compound & space group & functional & calculated band gap [eV] \\
\hline
Ag1 Ga1 Te3 Zn1 & #8 & HSE06 with spin-orbit coupling & 0.8 \\
Hf15 O48 Po1 Sr16 & #2 & r²SCAN0 & 5.5 \\